Crystal	Case	Method	Remark	Result
loss of one H atom from adsorbed CH3C(C)CCH3 to the Ru(0001) surface, leaving CH3C(C)CCH2* and H*	-	rev-vdW-DF2	not checked against measurements	reaction energy (each species adsorbed separately) -0.33 eV
Ni at the Σ5 (310)[001] symmetric tilt grain boundary in bcc Mo	substituting for Mo 2.1 Å from the boundary plane, one solute atom per 0.78 nm²	r²SCAN	this method missed its lab check	segregation energy from a substitutional site in bulk Mo (negative if bound) -0.48 eV
gaseous NbO(OMe)3	name: trimethoxooxoniobium	ωB97M-V//ωB97X-D3(BJ)	-	Nb 4d share of the extra electron's orbital in the relaxed anion 62 %; O 2p share of the extra electron's orbital in the relaxed anion 17 %; Nb 5s share of the extra electron's orbital in the relaxed anion 16 %; root-mean-square radius of the extra electron's orbital in the relaxed anion 1.7 Å
W (110), bare	full inhibitor layer of butylamine (bound by BuNH2 → C4H10N* + ½ H2), in-plane cell area 1.48 nm², areal density of 6.1 molecules/nm²	r²SCAN+rVV10	this form may be reached only by further steps	mean length of the N-W bonds to the surface 2.20 Å; mean Bader charge of a molecule's largest adsorbed fragment -0.59 e; change in the cell's dipole moment from the uninhibited surface (positive if its positive end points outward) 1.90 e Å